Computed values

With Boltzmann equation in PBEsol, we obtain for calcite-type aluminum orthoborate (R-3c, #167) (temperature: 300, grain: 20) a directionally averaged lattice thermal conductivity κl at 300 K from the phonon BTE with PBEsol force constants of 41.04 W/(m·K), a smallest eigenvalue of κ_lat (PBEsol, phonon BTE, T = 300 K) of 39.28 W/(m·K), a lattice thermal conductivity anisotropy κ_max/κ_min at 300 K (PBEsol, BTE) of 1.07, a PBEsol-BTE average phonon linewidth normalized by frequency at 300 K of 0.57 %, a fraction of lattice thermal conductivity due to wave-like tunneling at 300 K from the Boltzmann transport equation with PBEsol of 1.06 % and an average lattice thermal conductivity for a grain size of 20 nm at 300 K (BTE, PBEsol) of 15.16 W/(m·K).